First-principles data

| Crystal | Symmetry | Case | Theory | Result | measured |
|---|---|---|---|---|---|
| rhombohedral F3O4PPt3 | R3, rhombohedral | - | DFT-PBE | volume 16 Å³/atom | - |
| zinc-blende CdS | - | under biaxial strain of +1% in the (001) plane | PBE0 | theoretical smallest direct gap 2.423 eV | unstrained CdS (sphalerite, F-43m): band gap = 2.42 eV (298 K) |
| trigonal Ge5Si | P-3m1, trigonal | - | GFN1-xTB (tight binding) | lowest optical phonon at the zone centre (negative if imaginary) 34.12 cm⁻¹ | - |
| trigonal Mg3Se2Te | P-3m1, trigonal | - | r2SCAN+D3(BJ) | theoretical band gap 1.1 eV | - |
| orthorhombic Al6TiW | Cmmm, orthorhombic | - | SCAN | volume 15 Å³/atom | - |
| trigonal SSe2TeZr2 | P3m1, trigonal | at the lattice parameters of Mo2SSe2Te | r2SCAN+D3(BJ) | mean distance to the nearest neighbour 2.621 Å; mean distance from the Zr site to its 6 nearest neighbours 2.661 Å | - |
| orthorhombic BaCoNiO5Sr | Pmmm, orthorhombic | - | DFT-PBE | lattice constant a 3.773 Å; lattice constant b 5.574 Å; lattice constant c 5.590 Å; density 5.968 g/cm³; mean distance to the nearest neighbour 2.064 Å; shortest distance from Ba to its first shell of neighbours 2.768 Å | - |
| orthorhombic Ag5Ir5NaY | Cmm2, orthorhombic | pressure: 6 GPa | DFT-PBEsol | volume 18 Å³/atom | - |
| tetragonal O2Tc | I41/amd, tetragonal | - | DFT-r2SCAN | density of states within about 0.2 eV of the Fermi level 0.755 states/eV per atom | - |
| monoclinic Sb4Se3Te3 | P2/m, monoclinic | - | PET-OMAD-S+D3(BJ) (machine-learned potential) | lowest optical phonon at the zone centre (negative if imaginary) 48.32 cm⁻¹ | - |
| tetragonal P6PbSn2Zn3 | P-4m2, tetragonal | - | SevenNet-l3i5 (machine-learned potential) | bulk modulus 59 GPa | - |
| hexagonal C2SiTi | P63mc, hexagonal | - | AM05+SOC | electron effective mass 0.37 m_e | - |
| monoclinic LuO7Si2Y | C2, monoclinic | +1.5% [010] uniaxial strain | DFT-PBE | volume 13 Å³/atom | - |
| hexagonal MnNbSe4 | P-6m2, hexagonal | - | rev-vdW-DF2 | density of states within about 0.2 eV of the Fermi level 0.848 states/eV per atom; spin polarisation near the Fermi level -25.94 %; largest spin moment on one atom 2.464 μB | - |
| hexagonal Se2Ta | P63/mmc, hexagonal | - | r2SCAN+D3(BJ) | density of states within about 0.2 eV of the Fermi level 0.764 states/eV per atom | - |
| tetragonal Fe3NV | P4/mmm, tetragonal | (110) in-plane biaxial strain of -1.5%, no out-of-plane cell relaxation | MACE-MPA-0 (machine-learned potential) | energy relative to the unstrained cell 8.273 meV/atom; mean in-plane stress, positive in tension -8.446 GPa | - |